* Ru2Al7 (P-31m): r²SCAN (remark: doubtful) ρab (phonon-limited, 300 K) 25.80 μΩ-cm, electron-phonon interaction constant lambda 0.511
* B19 PdTi: HSE06 (remark: without LO-TO splitting) maximum zone-center phonon frequency (no LO-TO splitting) 245 cm⁻¹
* CsCl-type AlIr, +0.75% biaxial strain in the (110) plane: r²SCAN crystallographic density Dx 13.45 g cm⁻³, mean nearest-neighbour distance 2.588 Å, shortest Al–neighbor distance in the first coordination shell 2.588 Å, maximum distance from Al to its first-shell neighbors 2.611 Å, lattice strain Δd/d0 of the (110) planes -0.587 % [measured: unstrained AlIr (Pm-3m): density 13.709 g/cm³ (X-ray)]
* MoZnO4 (I41/a), at 12 GPa: r²SCAN softest optical mode frequency at q = 0 (negative if unstable) -26.28 cm⁻¹
* Al5Ga2As5Sb2 (R3m): vdW-DF-cx (remark: doubtful: it includes the strain energy of another functional's geometry) E_form -0.35 eV per atom
* NbAuAl2 (P4/mmm), +2% biaxial strain in the (100) plane: HSE06 volume per atom 16.4 Å³ per atom
* Al4Co (R-3m): PET-OMat-S (machine-learned potential) (remark: without LO-TO splitting) maximum zone-center phonon frequency (no LO-TO splitting) 354 cm⁻¹
* Zn2GeSiSb4 (I-4): optB88-vdW E_form 0.02 eV per atom